Calculated properties

Q: What does HSE give for Ni3Sb (I4/mmm)?
A: The N(E) within ~0.2 eV of EF is 0.266 states/eV per atom.

Task: estimate the GAM result for the ZrPd2Si2(010) surface (Cmc21) (22.4 Å film).
Answer: N(E) within ~0.2 eV of EF 0.453 states/eV per atom

Task: estimate the HSE result for the RhAu8(100) surface (I4/mmm) (8.6 Å film) (remark: doubtful).
Answer: N(E) within ~0.2 eV of EF 0.256 states/eV per atom

Q: What does r²SCAN+SOC give for the HfNb2Si2(101) surface (P4/mbm) (10.8 Å film)?
A: The N(E) within ~0.2 eV of EF is 0.514 states/eV per atom.

Q: What does WC give for the AgCrTe2(10-10) surface (R-3m) (5.7 Å film)?
A: The N(E) within ~0.2 eV of EF is 0.479 states/eV per atom, the spin polarisation near the Fermi level is 46.25 % and the maximum site-projected spin moment is 3.981 μB.

Q: What does r²SCAN give for CaZnIn (P-62m)?
A: The N(E) within ~0.2 eV of EF is 0.532 states/eV per atom.

Task: estimate the r²SCAN result for HfZrN2 (P-6m2).
Answer: N(E) within ~0.2 eV of EF 0.257 states/eV per atom

Task: estimate the GGA-PBEsol result for the W2Mo(001) surface (Cmcm) (6.7 Å film) (remark: doubtful).
Answer: N(E) within ~0.2 eV of EF 0.878 states/eV per atom

Task: estimate the r²SCAN+SOC result for Hf3NbCN2 (Imm2).
Answer: N(E) within ~0.2 eV of EF 0.398 states/eV per atom

Q: What does LDA give for the InAl2(11-20) surface (P-3m1) (7.5 Å film) (remark: doubtful)?
A: The N(E) within ~0.2 eV of EF is 0.424 states/eV per atom.

Task: estimate the r²SCAN+SOC result for the CaIr2GaSi(100) surface (P4/nmm) (6.2 Å film).
Answer: N(E) within ~0.2 eV of EF 0.412 states/eV per atom

Task: estimate the LDA result for the Sn2Si5C(010) surface (Cm) (7.7 Å film).
Answer: N(E) within ~0.2 eV of EF 0.206 states/eV per atom

Task: estimate the r²SCAN-L result for V3W3Mo2 (Immm).
Answer: N(E) within ~0.2 eV of EF 0.569 states/eV per atom

Q: What does HSEsol give for the IrPtNi3Al5(110) surface (P4mm) (6.2 Å film) (remark: doubtful)?
A: The N(E) within ~0.2 eV of EF is 0.294 states/eV per atom.

Q: What does r²SCAN give for InSnSe3 (P-1)?
A: The N(E) within ~0.2 eV of EF is 0.238 states/eV per atom.

Task: estimate the HSE result for the Pd3AuSb8(0001) surface (R-3) (3.8 Å film).
Answer: N(E) within ~0.2 eV of EF 0.317 states/eV per atom

Q: What does HSE give for the CoPd4Ni3(11-20) surface (P3m1) (5.3 Å film)?
A: The N(E) within ~0.2 eV of EF is 0.276 states/eV per atom, the spin polarisation near the Fermi level is -33.05 % and the maximum site-projected spin moment is 2.334 μB.

Task: estimate the HISS result for the (0001) face of Al (aluminum) (R-3m) (14.0 Å film) (remark: doubtful).
Answer: N(E) within ~0.2 eV of EF 0.442 states/eV per atom

Q: What does MS-B86bl give for the Nb2Mo(001) surface (I4/mmm) (9.7 Å film)?
A: The N(E) within ~0.2 eV of EF is 1.149 states/eV per atom.

Task: estimate the vdW-DF-C09 result for the YTi2Co3(110) surface (P4/mmm) (8.4 Å film).
Answer: N(E) within ~0.2 eV of EF 0.936 states/eV per atom

Q: What does r²SCAN+SOC give for the Ir3Pt(100) surface (I4/mmm) (3.8 Å film)?
A: The N(E) within ~0.2 eV of EF is 1.653 states/eV per atom.

Task: estimate the HSE06+D3(BJ) result for a two-dimensional (2D) nanosheet of SnTe2 (tin ditelluride) (R-3m) (1 layer).
Answer: N(E) within ~0.2 eV of EF 0.269 states/eV per atom

Task: estimate the r²SCAN+SOC result for the Sr2Pd2Ga(100) surface (C2/c) (9.8 Å film).
Answer: N(E) within ~0.2 eV of EF 0.497 states/eV per atom

Q: What does TASK give for the Nb8Fe(010) surface (Fmmm) (9.7 Å film)?
A: The N(E) within ~0.2 eV of EF is 0.843 states/eV per atom.

Task: estimate the MS0 result for the Sc2SbTe(11-20) surface (R3m) (4.0 Å film).
Answer: N(E) within ~0.2 eV of EF 0.904 states/eV per atom

Q: What does optB88-vdW give for the Ir3Zn7(110) surface (C2/m) (14.7 Å film)?
A: The N(E) within ~0.2 eV of EF is 0.326 states/eV per atom.

Task: estimate the vdW-DF2 result for the Sr2O5I(001) surface (C2) (5.6 Å film).
Answer: N(E) within ~0.2 eV of EF 0.574 states/eV per atom

Task: estimate the r²SCAN result for FeCr2Se4 (C2/m).
Answer: N(E) within ~0.2 eV of EF 0.387 states/eV per atom, spin polarisation near the Fermi level 31.80 % and maximum site-projected spin moment 3.119 μB
When it is measured, the ordered moment is 3.4 μB (monoclinic, for Fe, neutron diffraction).

Q: What does HSE give for PtB (platinum monoboride) (P-3m1)?
A: The N(E) within ~0.2 eV of EF is 0.067 states/eV per atom.

Task: estimate the HISS result for the Mg4Sc3Ag(110) surface (P4/mmm) (9.8 Å film).
Answer: N(E) within ~0.2 eV of EF 0.633 states/eV per atom

Task: estimate the r²SCAN result for the Sc2RhZn(110) surface (Fm-3m) (11.5 Å film) (remark: doubtful).
Answer: N(E) within ~0.2 eV of EF 0.666 states/eV per atom

Task: estimate the GGA-PBEsol result for the (110) face of Co2C (dicobalt carbide) (Pnnm) (12.2 Å film).
Answer: N(E) within ~0.2 eV of EF 1.055 states/eV per atom, spin polarisation near the Fermi level -37.44 % and maximum site-projected spin moment 1.048 μB